{"formula": "Co2MnSe4", "sg": "C2/m", "xc": "r²SCAN", "magnetization M [Bohr magnetons per atom]": 0.71}
{"formula": "ScBi2S4I", "sg": "C2/m", "xc": "r²SCAN", "remark": "doubtful", "hole conductivity effective mass (directional harmonic mean) [mₑ]": 0.544}
{"formula": "C22H24S2", "sg": "P-1", "xc": "HSEsol", "calculated E_g [eV]": 3.51}
{"formula": "SnNi7", "sg": "P-6m2", "case": "ε_biax = -1.2% in the (0001) plane", "xc": "PBEsol", "calculated E_g [eV]": 0.00}
{"formula": "NbV2Ge6", "sg": "C222", "case": "-1.5% biaxial strain in the (010) plane", "xc": "PBEsol", "density of states within about 0.2 eV of the Fermi energy [states/eV per atom]": 0.543, "E_strain [meV per atom]": 8.225, "half-trace of the in-plane stress tensor (compression negative) [GPa]": -5.964}
{"formula": "Al3NiTi2", "sg": "Cmmm", "xc": "MACE-MPA-0 (machine-learned potential)", "formation energy [eV atom⁻¹]": -0.47}
{"formula": "HgNi2Co", "sg": "P4/mmm", "xc": "PBEsol+SOC", "magnetization M [Bohr magnetons per atom]": 0.65}
{"formula": "Ni4Pt5", "sg": "C2/m", "xc": "PET-OMat-S (machine-learned potential)", "lowest optical phonon frequency at Γ (imaginary shown as negative) [cm^-1]": 66.66}